DFT results

Formula & Case & Functional & Remark & Result \\
\hline
gaseous P(NH2)2 & name: diamidophosphorus & ωB97M-V//ωB97X-D3(BJ) & - & proportion of P 3p character in the extra electron's orbital in the optimised anion structure 93 %; proportion of H 1s character in the extra electron's orbital in the optimised anion structure 5 %; r.m.s. radius of the attached electron's orbital in the geometry-optimised anion 1.7 Å \\
gaseous PO(OMe) & name: methoxooxophosphorus & ωB97M-V//ωB97X-D3(BJ) & - & proportion of P 3p character in the extra electron's orbital in the optimised anion structure 66 %; proportion of O 2p character in the extra electron's orbital in the optimised anion structure 25 %; proportion of the added electron's orbital lying outside the occupied shells of the free atoms at the optimized anion geometry 8 %; r.m.s. radius of the attached electron's orbital in the geometry-optimised anion 1.9 Å \\
gaseous P(vinyl)2 & name: divinylphosphorus & ωB97M-V//ωB97X-D3(BJ) & - & proportion of P 3p character in the extra electron's orbital in the optimised anion structure 60 %; proportion of C 2p character in the extra electron's orbital in the optimised anion structure 39 %; r.m.s. radius of the attached electron's orbital in the geometry-optimised anion 2.3 Å \\
gaseous PCl2(OtBu) & name: (tert-butoxy)dichlorophosphine & ωB97M-V//ωB97X-D3(BJ) & - & proportion of P 3p character in the extra electron's orbital in the optimised anion structure 70 %; proportion of Cl 3p character in the extra electron's orbital in the optimised anion structure 18 %; proportion of O 2p character in the extra electron's orbital in the optimised anion structure 6 %; r.m.s. radius of the attached electron's orbital in the geometry-optimised anion 1.8 Å \\
gaseous PF2Cl & name: chlorodifluorophosphine & ωB97M-V//ωB97X-D3(BJ) & - & proportion of P 3p character in the extra electron's orbital in the optimised anion structure 76 %; proportion of F 2p character in the extra electron's orbital in the optimised anion structure 13 %; proportion of Cl 3p character in the extra electron's orbital in the optimised anion structure 10 %; r.m.s. radius of the attached electron's orbital in the geometry-optimised anion 1.6 Å \\
gaseous PH2(SH) & name: (sulfanyl)phosphine & ωB97M-V//ωB97X-D3(BJ) & - & proportion of P 3p character in the extra electron's orbital in the optimised anion structure 58 %; proportion of S 3p character in the extra electron's orbital in the optimised anion structure 36 %; r.m.s. radius of the attached electron's orbital in the geometry-optimised anion 2.3 Å \\
gaseous PH2F & name: fluorophosphine & ωB97M-V//ωB97X-D3(BJ) & the ion is at best metastable & proportion of P 3p character in the extra electron's orbital in the optimised anion structure 73 %; proportion of F 2p character in the extra electron's orbital in the optimised anion structure 14 %; proportion of the added electron's orbital lying outside the occupied shells of the free atoms at the optimized anion geometry 10 %; r.m.s. radius of the attached electron's orbital in the geometry-optimised anion 2.0 Å \\
gaseous P(OEt) & name: ethoxophosphorus & ωB97M-V//ωB97X-D3(BJ) & - & proportion of P 3p character in the extra electron's orbital in the optimised anion structure 92 %; r.m.s. radius of the attached electron's orbital in the geometry-optimised anion 1.8 Å \\
gaseous PH2 & name: phosphorus dihydride & ωB97M-V//ωB97X-D3(BJ) & - & proportion of P 3p character in the extra electron's orbital in the optimised anion structure 98 %; r.m.s. radius of the attached electron's orbital in the geometry-optimised anion 1.7 Å \\